DFT results

crystal	space group	system	experiment	method	remark	result
Ga3Pt5	#65	at 10 GPa	-	GGA-PBE	-	longest Pt bond length in the first coordination shell 3.111 Å; relative change in volume ΔV/V_0 -4.577 %
Ti8C5	R-3m	-1.5% uniaxial strain along [0001]	unstrained Ti8C5 (trigonal ordered, R-3m): a = 6.115, c = 14.9 Å	GGA-PBE	-	unit-cell edge length a 6.152 Å; c lattice constant 14.65 Å; density 4.595 g/cm^3; mean nearest-neighbour distance 2.112 Å; smallest first-neighbour distance of titanium 2.102 Å; longest Ti bond length in the first coordination shell 2.164 Å
Ti3C2Si	P63/mmc	-0.75% biaxial strain in the (11-20) plane	-	PET-MAD-S 1.6 (machine-learned potential)	-	energy difference ΔE with respect to the unstrained lattice 1.453 meV per atom; average in-plane stress (σ_xx + σ_yy)/2 (tensile > 0) -2.629 GPa
Ni3Ga2Sb2	C2/m	-	-	GGA-PBE	-	unit-cell edge length a 12.28 Å; b 3.826 Å; c lattice constant 5.698 Å; density 7.676 g/cm^3; mean nearest-neighbour distance 2.442 Å; lattice angle β of the conventional cell 115.3 deg
As2Mg2Sr	#164	-	-	GGA-PBE	-	volume 25.5 Å^3/atom
N2WZr	#187	at 7.5 GPa	-	WC	-	density of states within about 0.2 eV of the Fermi energy 0.246 states/eV per atom
HfN6Ti3V2	#25	-	-	GFN1-xTB (tight binding)	-	Hill-averaged shear modulus G_H 110.1 GPa; E_Hill 284.9 GPa; VRH Poisson's ratio 0.294; longitudinal wave speed c_L in a polycrystal 6.785 km/s; polycrystalline shear wave velocity 3.668 km/s; Debye temperature from elastic wave velocities 595.2 K
CoCu	#129	-	-	GGA-PBEsol	-	density 9.366 g/cm^3; mean nearest-neighbour distance 2.429 Å; unit-cell edge length a 2.492 Å; c lattice constant 6.994 Å; average Co-site bond length (14 nearest neighbors) 2.601 Å
Ge4NbTi	#22	-	-	r²SCAN	-	volume 16.1 Å^3/atom
AuIn2Sn2	#107	-	-	optB88-vdW	-	density of states within about 0.2 eV of the Fermi energy 0.453 states/eV per atom
Li3Zn2	#166	-	-	PW91	-	density of states within about 0.2 eV of the Fermi energy 0.338 states/eV per atom
rocksalt BaSe	-	+3.6% uniaxial strain along [111]	unstrained BaSe (B1, Fm-3m): refractive index = 2.268 (at 589 nm); unstrained BaSe (rock-salt, Fm-3m): electronic permittivity = 4.97	AM05	-	lowest q = 0 optical phonon frequency ν_opt (minus sign if imaginary) 96.90 cm-1; orientationally averaged electronic relative permittivity ε_r,∞ 5.322; zero-frequency electronic refractive index (directional average) 2.307
HfO6SnSr2	#12	-	-	SevenNet-0+D3(BJ) (machine-learned potential)	without LO-TO splitting	highest Γ-point phonon frequency 761 cm-1
CdPt	#166	-	-	GGA-PBEsol	doubtful	density 15.28 g/cm^3; mean nearest-neighbour distance 2.821 Å; c lattice constant 13.57 Å
Ge4SeTe3	#160	-	-	GGA-PBEsol	-	compression modulus 43 GPa
LiRuSc2	Fm-3m	-	-	LDA	-	lowest q = 0 optical phonon frequency ν_opt (minus sign if imaginary) 169.3 cm-1